First-principles data

[RPBE//r2SCAN+rVV10] clean Pd(111) slab, etch step NF3(g) → F (on 3 Pd) + NF2 (on 1 Pd) (NF3 breaking its N-F bond), lateral cell area of 1.05 nm² (remark: not checked against measurements; its electronic state is in doubt): energy barrier from the adsorbed state = 0.24 eV, transition-state energy vs. reactants at infinite separation = 0.59 eV, Eb,rev = 1.24 eV, effective barrier, defined as the largest rise from any state to a later state = 0.59 eV
[r2SCAN+rVV10] Au(111) with 3.4×10¹⁴ Cl/cm² on its terrace, etch step *AuCl2 + *Cl → AuCl3(g) (the Au is an adatom, and takes Cl from the terrace), lateral cell area of 1.16 nm² (remark: not checked against measurements; the saddle may be that of another motion): Ea from the initial state of the path = 1.09 eV, energy barrier of the back reaction from the adsorbed products = 0.03 eV, Ea,overall (largest rise from any state to a later one, incl. desorption) = 3.94 eV
[RPBE//r2SCAN+rVV10] H-saturated Si(100)-(2×1) dimer surface, one H per dimer atom, reaction Si-H* + SiCl4 → Si-SiCl3* + HCl (ligand exchange on a hydrogen-ended surface), 1.18 nm² slab cell (remark: not checked against measurements): energy barrier measured from the adsorbed state = 2.44 eV, saddle-point energy relative to the separated reactants = 2.71 eV, reverse barrier height with respect to the products in their adsorbed state = 1.84 eV, Ea,overall incl. desorption (largest energy increase from any state to a later one) = 2.71 eV
[HSE06-D3(BJ)//r2SCAN+rVV10 with a CCSD(T) cluster correction] TMS-functionalized amorphous SiO2 with 2.1 O-TMS groups/nm² and 2.1 OH groups/nm², etch step (*O)3Si(OH) + HF(g) → (*O)3SiF + H2O(g) (HF replacing OH), reacting Si initially has O nearest neighbors at 1.60, 1.61, 1.62 and 1.65 Å and loses its bond to the one at 1.62 Å, 1.45 nm² cell (remark: r2SCAN+rVV10 missed its lab check on barriers; one patch of a glass that a learned potential made; one site of one small amorphous model): activation energy Ea with respect to the adsorbed reactant state = 1.33 eV, relative TS energy (separated reactants = 0) = 0.88 eV, energy barrier for the back reaction from the adsorbed product complex = 1.51 eV
[RPBE//r2SCAN+rVV10] fluorinated wurtzite ZnO(0001), with 5.6 bridging F per nm², etch step *ZnF + HF(g) → *ZnF-F + H (on 1 O) (HF splitting its H-F bond), starting coordination of one O at the site: 4 Zn at 1.93, 1.93, 1.93, 1.98 Å, A_cell = 1.08 nm² (remark: not checked against measurements; a barrierless path may exist; the polar slab has an unscreened field): activation energy Ea with respect to the adsorbed reactant state = 1.41 eV, relative TS energy (separated reactants = 0) = 0.83 eV, Ea (reverse) = 0.65 eV
[HSE06-D3(BJ)//r2SCAN+rVV10] LaF3(0001), ligand transfer F* + SiHCl(CH3)2 → Cl* + SiHF(CH3)2, which hands Cl to a top La atom (originally bonded to 9 F), lateral cell area of 1.33 nm² (remark: r2SCAN+rVV10 missed its lab check on barriers): energy barrier from the adsorbed state = 0.57 eV, transition-state energy vs. reactants at infinite separation = -0.10 eV, energy barrier of the back reaction from the adsorbed products = 0.26 eV
[RPBE//r2SCAN+rVV10] HfO2(-111) (monoclinic, fluorinated surface, 18.3 F/nm²), etch step *HfF5 + *O + HF(g) + HF(g) → *HfF5-F + *O-H + HF(g) (HF splitting its H-F bond over HfF5 and O, with a second HF as the proton's relay), lateral cell area of 1.31 nm² (remark: not checked against measurements; other bonds change too; the barrier may be largely the molecule's release from another site; the surface is metastable, as it has a lower form): energy barrier from the adsorbed state = 1.02 eV, transition-state energy vs. reactants at infinite separation = 0.97 eV, Ea,overall (largest rise from any state to a later one, incl. desorption) = 1.27 eV
[HSE06-D3(BJ)//r2SCAN+rVV10] Si(001)-2x1:H containing one Ge atom in the subsurface position right below the reaction site, reaction H* + H* → H2(g) (recombinative desorption) at the two atoms of one dimer (Si-H and Si-H), 2.36 nm² slab cell (remark: r2SCAN+rVV10 missed its lab check on barriers): forward reaction barrier, Ea,fwd = 2.64 eV, reverse barrier height with respect to the products in their adsorbed state = 0.54 eV
[r2SCAN+rVV10] hydroxylated monoclinic ZrO2(-111), with 4.5 bridging OH per nm², carrying the product of O-H* + RuO4 → O-RuO3(OH)*, reaction RuO3(OH)* + H2 → (RuO3(OH)·H2)* (with its H-H bond parted), lateral cell area: 1.33 nm² (remark: not checked against measurements): reaction barrier from the adsorbed state = 0.17 eV, ETS − E(separated reactants) = 0.06 eV, reaction energy before product desorption, relative to the separated reactants = -3.28 eV
[r2SCAN+rVV10] MgSiO3 in the amorphous state, reaction Si-O + HF → Si-F + H-O of one molecule with one Si-O bond, scission of one typical 1.61 Å bond, first shell of attacked Si: 4 O, of departing O: 2 Si + 1 Mg, O-centered angles involving this bond 126° and 130° (remark: barely checked against measurements; a learned potential made the glass; other bonds change too; probably about 0.2 eV too low, to judge by coupled cluster on molecules; the search is unsure in glasses with a metal; includes the molecule's move from another atom, where it may react more easily; the attacked bond doesn't fully break; a higher saddle may lie on the way): transition-state energy above the molecule's lowest state beside the bond = 1.47 eV
[r2SCAN+rVV10] bare W(110), reaction HBpin → B(pin)* + H* (HBpin = pinacolborane), 1.13 nm² cell (remark: this method missed its lab check on barriers): reaction barrier from the adsorbed state = 0.08 eV, ETS − E(separated reactants) = -2.20 eV
[r2SCAN+rVV10] a-Si3N4 with 4.3 NH2/nm² and 4.3 NH/nm², reaction N-H* + Ru(cymene)(chd) → N-Ru(cymene)(chd·H)* (Ru(cymene)(chd) = (1,3-cyclohexadiene)(p-cymene)ruthenium) at a full inhibitor layer of acetylacetone (enol) (bound by Hacac + NH2* → C5H7O2* + NH3; 3.4 per nm²), less one molecule per cell,, lateral cell area: 1.16 nm² (remark: not checked against measurements; a higher saddle may lie on the way; a spectator ligand has slipped on or left its metal; crowded by its periodic images; from a constrained structure, not a true saddle; its edge-sharing tetrahedra may be unusually reactive; one patch of a glass that a learned potential made; the slab has a lower form): reaction barrier from the adsorbed state = 4.83 eV